First-principles data

hybrid DFT (HSE06) run on MgZn3Se4 in P-43m, substitutional Cr impurity at the Zn site (Cr_{Zn}), chemically ordered alloy (remark: this method missed its lab check on levels) finished: ZPL (e⁻ capture at q = +1) = 2.05 eV, relaxation energy for electron capture in charge state +1 = 0.42 eV, mean phonon energy ħω for electron capture at q = +1 = 25 meV, lower bound on the electron–phonon coupling strength (Huang–Rhys S) for electron capture at defect charge +1 = 16.5, classical energy barrier to non-radiative electron capture by the defect in charge state +1 = 1.58 eV, emission peak energy for radiative electron capture in charge state +1 = 1.63 eV
RPBE//rev-vdW-DF2 run on breakup of surface-bound HCOOH into adsorbed HCO and OH fragments on the (111) face of iridium already carrying 7.8 CO per square nanometer, 1.03 nm² of surface per periodic cell (remark: the layer rearranges into a higher form than its reference, and a lower one may exist) finished: E_a of the reverse step, with the products adsorbed apart as the reference = 0.27 eV, difference in gas-referenced transition-state energy between the covered and clean surfaces (covered − clean) = 1.04 eV
r2SCAN+rVV10 + harmonic transition-state theory on rescaled r2SCAN geometries and vibrations run on IrSi in Pnma, interstitial P (P_{i}) diffusion, P on the Si site with that Si atom displaced, slowest direction, along [001] (remark: not checked against measurements; the lowest interstitial has a host atom off its site, which may take a high barrier to reach; in the undisturbed crystal it would dissolve less, bind to vacancies more strongly and perhaps move faster; one saddle of the network is mostly a move of host atoms, with an assumed prefactor; one hop wasn't confirmed by a DFT saddle, so a barrier may be higher; most of the impurity would be trapped at vacancies, so a measured diffusivity would be lower) finished: common logarithm of the diffusion constant in m² s⁻¹ at 100 °C = -29.8, common logarithm of the diffusion constant in m² s⁻¹ at 400 °C = -19.5, common logarithm of the diffusion constant in m² s⁻¹ at 800 °C = -14.8, diffusion activation energy Q (from the slope of the Arrhenius plot at 400 °C) = 1.70 eV, log₁₀ of the diffusivity prefactor in m²/s at 400 °C = -6.7
DFT (r2SCAN) run on monoclinic HfO2 in P21/c, Ba on Hf's site next to F on O's site, in its lowest form at each charge (remark: not checked against measurements) finished: relaxation volume in charge state -3 with the Fermi level at the valence band maximum = 22.5 Å^3, ΔV_rel (q = -3, E_F = E_C) = 19.9 Å^3, strain derivative of the defect formation energy, dE_f/dε, for biaxial tension in the (001) plane, q = -3, E_F at the VBM = -339 meV/%, dE_f/dε (uniaxial stress ∥ [100], tensile ε > 0, q = -3, E_F = E_VBM) = -177 meV/%
B3LYP-D4/C-PCM run on the intermediate in the aqueous cleavage of the Hf-N bond of HfF3-NHHf(OH)3 (a cluster model of the oxidised surface of a nitride of Hf) by HF with H3O⁺, 3 further explicit waters, etchant at 1 mol/L, its parts already together, a path on which the metal first binds the new group; at this point: with the bond whole and a new group other than water on the metal finished: Hf–N distance to the leaving group = 2.315 angstrom, Hf–O distance to the incoming group = 2.252 angstrom, angle θ between the newly formed bond and the bond to the leaving group (LG) = 89 °
r2SCAN molecular dynamics run on β-Si3N4(0001) slab with 6.0 F atoms and 6.0 NH groups per nm², one impact of a neutral 50 eV Ar atom, normal incidence, aimed 0.1 Å from the highest Si atom, on a line passing 0.93 Å from an F 1.1 Å above the top and 0.10 Å from an Si 0.1 Å below the top, slab at 0 K, depths below the host's highest atom, negative above it (remark: one trajectory, not a mean) finished: potential energy change ΔV at 151 fs along the trajectory = 21.08 eV, potential energy change ΔV at 231.6 fs along the trajectory = 15.83 eV
hybrid DFT (HSE06) run on fluorite CaF2, interstitial In (In_{i}) diffusion, path: the lowest for long-range travel, charge +1 (remark: depends on the cell's size; not checked against measurements) finished: migration energy barrier = 1.71 eV
HSE06 on r2SCAN geometries run on a-GaZnO (Ga:Zn = 1:2), O atom (bonded to 2 Ga and 1 Zn; 2.82 Å from the defect) at interstitial H (charge -1; as H on metal; nearest metals Ga at 1.7 Å, Zn at 1.7 Å, Ga at 2.6 Å, Zn at 2.9 Å and Zn at 3.3 Å) (remark: such values missed their lab check; a learned potential made the glass; usually not the lowest form at this charge; the sign means little, as η is near 1) finished: ¹⁷O NMR quadrupolar coupling parameter C_Q = 5.05 MHz
r2SCAN on HSE06 geometries run on wurtzite GaN in P6_3mc, P-Ca pair (P_{N}–Ca_{Ga}), charge 0, spin 1/2, about C3v symmetry, nucleus: Ga with 3 N at 1.91 to 1.95 Å and 1 P at 2.23 Å, 2.23 Å from the atom with the most spin, mean of 3 alike (remark: the isotropic part lacks core polarization; in a test radical the isotropic part was over 25% off the all-electron value) finished: isotropic hyperfine parameter a(⁶⁹Ga) = -52.4 MHz, dipolar hyperfine coupling T(⁶⁹Ga) (A∥ = A_iso + 2T) = 1.09 MHz
r2SCAN+rVV10 run on a shorted capacitor of wurtzite AlN (0001) between WSi2(110) electrodes, 8 cation planes thick, tetragonal WSi2 strained to fit the film, abrupt single-domain model, polarized from bottom to top, with one N moved from the film's outermost layer into the electrode at the bottom interface, one per 75 Å², neutral cell (remark: not checked against measurements; an electrode reconstructed) finished: distance from the moved N to the nearest N (after relaxation) = 2.98 Å
DFT (r2SCAN) run on Ga2O3 with an amorphous structure, Ga atom (bonded to 4 O; 2.79 Å from the defect) at interstitial H (charge +1; as a hydroxyl; nearest metals Ga at 2.5 Å, Ga at 2.5 Å, Ga at 2.8 Å, Ga at 2.9 Å and Ga at 3.2 Å) (remark: not checked against measurements; a learned potential made the glass; includes a lasting rearrangement of the glass; without the cell's charged background, about 0.2 eV higher per unit of positive charge; with the core hole its sign may differ) finished: ΔE_B(Ga 1s, initial state) with respect to the pristine-film Ga average = 0.47 eV, change in the atom's initial-state Ga 1s binding energy on introducing the defect = 0.11 eV
DFT (r2SCAN) run on non-crystalline In–Ga–Zn oxide with [In]:[Ga]:[Zn] = 1:2:1, Ga atom (neighbours O at 1.81, 1.86, 1.88 and 1.98 Å; nearest metal Ga at 2.78 Å; 2.11 Å from the defect) at an O vacancy (charge +2; the missing O was bonded to 1 In and 2 Ga; nearest metals Ga at 2.1 Å, Ga at 2.3 Å, In at 3.2 Å, In at 3.4 Å and Ga at 3.5 Å) (remark: not checked against measurements; a learned potential made the glass; the structure isn't a minimum in HSE06; includes a lasting rearrangement of the glass; without the cell's charged background, about 0.2 eV higher per unit of positive charge; with the core hole its sign may differ) finished: ΔE_B(Ga 1s, initial state) with respect to the pristine-film Ga average = 0.53 eV, change in the atom's initial-state Ga 1s binding energy on introducing the defect = 0.58 eV
r2SCAN+rVV10//rev-vdW-DF2 run on the reaction HfH(NH2)CpCl* → HfH(NH2)(Cp)* + Cl* on Hf/N-terminated HfN(100) (remark: this method puts whole depositions too far uphill) finished: reaction energy with each species adsorbed separately = 0.24 eV
DFT (r2SCAN) run on non-crystalline In–Ga–Zn oxide with [In]:[Ga]:[Zn] = 4:1:1, Ga atom (bonded to 5 O; 2.71 Å from the defect) at interstitial H (charge +1; as a hydroxyl; nearest metals Ga at 2.7 Å, Ga at 2.7 Å, In at 2.8 Å, In at 2.8 Å and In at 3.0 Å) (remark: not checked against measurements; a learned potential made the glass; without the cell's charged background, about 0.2 eV higher per unit of positive charge; with the core hole its sign may differ) finished: ΔE_B(Ga 1s, initial state) with respect to the pristine-film Ga average = -0.16 eV, change in the atom's initial-state Ga 1s binding energy on introducing the defect = -0.28 eV
harmonic transition-state theory on rev-vdW-DF2 run on reaction AlH3(N(CH3)3)* → AlH3* + N(CH3)3* on Al/Ir-terminated IrAl(110) precovered with 2.9 CH2CHCH2 per nm², 1.02 nm² of surface per periodic cell (remark: this method missed its lab check on clean surfaces' barriers; the barrier may be far too high, as the path may not begin at the reactant's lowest pose; only an estimate, as no saddle converged; may be too fast, as any rise to the separated fragments isn't counted) finished: log₁₀ of the reaction probability per gas-surface collision at 300 °C, without blocking by the layer = 0.0
HSE06-D3(BJ)//r2SCAN+rVV10 with a ωB97M-V cluster correction run on (2×1)-reconstructed Si(100) carrying one Cl on every dimer atom, etch step (*Ge)2(*SiCl)SiCl + Cl(g) → (*Ge)(*SiCl)SiCl2 + *Ge• (Cl• breaking the Si-Ge back bond, from the Si side; Ge in place of two of the site's Si neighbours), simulation cell with a 1.18 nm² cross-section parallel to the surface (remark: r2SCAN+rVV10 missed its lab check on barriers; its electronic state is in doubt; semilocal DFT tends to lower or remove radicals' barriers; the saddle covers only part of the step; the saddle may be that of another motion) finished: reverse activation energy = 1.46 eV
PBEsol on HSE06 geometries run on HfZrO4 in Pc, O-Ta pair (O_{i}–Ta_{Hf}), polar orthorhombic phase, Hf and Zr in alternate (001) planes, charge -2, spin 1/2, about C1 symmetry, nucleus: Zr with 7 O at 2.03 to 2.30 Å, 3.42 Å from the atom with the most spin (remark: hardly checked against measurements for such a metal; the isotropic part is numerically unsure by about 3 MHz; the isotropic part lacks core polarization) finished: ⁹¹Zr isotropic hyperfine coupling constant = -0.78 MHz
DFT (r2SCAN) run on a-GaZnO (Ga:Zn = 1:1), O atom (bonded to 2 Ga and 1 Zn; 3.37 Å from the defect) at an O vacancy (charge +2; the missing O was bonded to 4 Zn; nearest metals Zn at 1.8 Å, Zn at 2.1 Å, Zn at 2.4 Å, Zn at 2.5 Å and Ga at 3.0 Å) (remark: such values missed their lab check; a learned potential made the glass) finished: ¹⁷O NMR quadrupolar coupling parameter C_Q = -4.81 MHz, asymmetry parameter of the nuclear quadrupole interaction = 0.81
r2SCAN-D4//ωB97X-D3(BJ) run on product complex of the gas-phase ligand exchange Rh(hfac)(CO)2 + AlH(CH3)2 → RhH(CO)2 + Al(hfac)(CH3)2, singlet; hfac: hexafluoroacetylacetonate (remark: not checked against measurements) finished: enthalpy change from the free reactants at 298 K = -217.5 kJ/mol
ωB97M-V/SMD//B3LYP-D4 run on the aqueous cleavage of the Al-N bond of Al(OH)2(H2O)-NHAl(OH)2(H2O) (a cluster model of AlN) by HF2⁻, 3 further explicit waters, etchant at 1 mol/L, a path on which the metal first binds the new group (remark: this method missed its lab check; includes the metal's uptake of water; the metal may hold too few waters; forms with a further bridge, which can be much lower, were left out) finished: Gibbs free energy of the first transition state (Al-F bond formation) relative to the separated reactants at 25 °C = 14.3 kJ/mol, ΔG(INT1) at 25 °C relative to separated reactants (scissile bond intact, incoming non-water ligand coordinated to the metal) = -41.2 kJ/mol, free energy of the second transition state (formation of the Al–F bond) relative to the isolated reactants at 25 °C = -21.9 kJ/mol
DFT (PBEsol) run on α-cristobalite SiO2(101) with a single-silanol density of 4.9 nm⁻², band of the bend of OH bonded to Si (mixed with the Si-O stretch of OH bonded to Si; one mode per cell) at the reacting site after the step O-HfBr3* + H2S → O-HfBr2(SH)* + HBr (earlier: HfBr4 binds at O-H and loses Br as HBr), cell covering 1.6 square nanometres (remark: such values missed their lab check in r2SCAN+rVV10; the product may have lower forms) finished: harmonic vibrational wavenumber ν̃ = 1013 cm⁻¹
PBEsol ΔSCF on HSE06 geometries run on amorphous Al2O3 on amorphous InGaZnO4, Ga atom (bonded to 4 O at 1.80 to 1.94 Å; bonded to the added O; 5.4 Å into the amorphous InGaZnO4 from the interface) at interstitial O (charge 0; 5.3 Å into the amorphous InGaZnO4 from the interface) in a stack (remark: atoms' shifts narrowly missed their lab check; one small model of the interface; includes a wider rearrangement of the stack) finished: Ga 2p XPS peak shift toward higher binding energy from the average position inside the amorphous InGaZnO4 before the defect is introduced = 0.02 eV, initial-state component of the Ga 2p binding-energy shift, referenced to the average peak position inside the pristine a-InGaZnO4 = 0.04 eV, total minus initial-state Ga 2p BE shift, both measured from the mean line inside the amorphous InGaZnO4 with the defect absent = -0.02 eV
r2SCAN+rVV10 on r2SCAN geometries run on interstitial Ir in a-SiOₓ with stoichiometry parameter x = 1.75, mean over the most stable site of each cell (remark: not checked against measurements; the glass is a bond-switching model) finished: transition level ε(+1/-1) measured from the VBM = 2.19 eV
hybrid DFT (HSE06) run on bixbyite In2O3 in Ia-3, Zn-N pair (Zn_{In}–N_{O}), charge +2, spin 1, on the In site with 6 O at a mean 2.19 Å, about C1 symmetry, nucleus: O with 4 In at 2.15 to 2.24 Å, 2.98 Å from the atom with the most spin finished: site-projected net spin of p character (PAW sphere) = 0.020 electrons
ωB97M-V//ωB97X-D3(BJ) run on protolytic elimination of HF from Ti(CH3O)2F2 + CH3OH to form Ti(CH3O)3F in the gas phase (remark: this method missed its lab check on activation energies; the saddle lies below the separated products) finished: ΔH‡ (298 K, singlet path, vs. separated reactants) = 16.4 kJ/mol
hybrid DFT (HSE06) run on interstitial H in the near-interface region of a pseudomorphic Al0.25Ga0.75As/GaAs(001) heterostructure, 7.0 Å from interface 2 toward the GaAs bulk, bonded to 1 As and 1 Ga when q = +1, to 1 Ga when q = -1 (remark: one site in one model; shallow levels aren't counted; its depth differs with its charge) finished: most stable defect charge state with the Fermi energy at the valence-band maximum of GaAs = 1 e, charge state with the lowest formation energy for E_F at the CBM of GaAs = -1 e
RPBE + harmonic transition-state theory on rescaled r2SCAN geometries and vibrations run on CoTi in Pm-3m, interstitial C (C_{i}) diffusion (remark: not checked against measurements; run without spin, though r2SCAN and PBEsol would make the crystal ferromagnetic; the whole cell distorts at a saddle, so it may depend much on the cell's size; reaching this path from the most stable site may cost more) finished: common logarithm of the diffusion constant in m² s⁻¹ at 100 °C = -29.6, common logarithm of the diffusion constant in m² s⁻¹ at 400 °C = -18.8, common logarithm of the diffusion constant in m² s⁻¹ at 800 °C = -13.7, diffusion activation energy Q (from the slope of the Arrhenius plot at 400 °C) = 1.80 eV, log₁₀ of the diffusivity prefactor in m²/s at 400 °C = -5.3
DFT (r2SCAN) run on non-crystalline In–Ga–Zn oxide with [In]:[Ga]:[Zn] = 1:1:4, Zn atom (bonded to 4 O at 1.90 to 2.00 Å), pristine structure from quench run 5 (remark: such values missed their lab check; a learned potential made the glass; the sign means little, as η is near 1) finished: nuclear quadrupole coupling constant C_Q of ⁶⁷Zn = -17.1 MHz, asymmetry parameter of the nuclear quadrupole interaction = 0.98
PBEsol on HSE06 geometries run on rutile TiO2 in P4_2/mnm, substitutional Ru impurity at the Ti site (Ru_{Ti}), charge -1, spin 1/2, about D2h symmetry, nucleus: O with 2 Ti at 1.86 to 1.94 Å and 1 Ru at 2.05 Å, 2.05 Å from the atom with the most spin, mean of 4 alike finished: a_iso(¹⁷O) = -0.46 MHz, ¹⁷O anisotropic HFCC A_aniso (A∥ = A_iso + 2A_aniso) = -3.56 MHz, ¹⁷O quadrupole coupling constant = -3.49 MHz, Voronoi spin population of the atom = 0.021 electrons
DFT (PBEsol) run on RuAl in Pm-3m, tungsten atoms randomly occupying aluminum lattice sites, Al-site fraction 24%, overall site fraction 11.8/100 finished: density = 10.1 g/cm^3, ΔV/V_0 vs. the defect-free crystal with equal site count (uncertainty ≥ 0.5 percentage points) = 2.7 %
HSE06-D3(BJ)//r2SCAN+rVV10 run on HfF4 surface with (-111) orientation, reaction Hf(hfac)2* + 2 F* → Hf vacancy + HfF2(hfac)2(g) at a top Hf atom (originally bonded to 6 F), simulation cell with a 1.78 nm² cross-section parallel to the surface (remark: not checked against measurements) finished: energy to desorb the etch product = 3.14 eV
HISS run on 3C-SiC in F-43m, substitutional Cr impurity at the Si site (Cr_{Si}), spin-polarized, total moment 1 μB at charge state +1 and 2 μB at charge state 0 (remark: this method missed its lab check) finished: transition level ε(+1/0) measured from the VBM = 0.09 eV, transition level ε(+1/0) measured down from the CBM = 2.66 eV; vs expt.: SiC (4H, P63mc): defect level below the conduction band = 0.74 eV (for Cr, donor); SiC (6H, P63mc): defect level below the conduction band = 0.54 eV (for Cr, donor)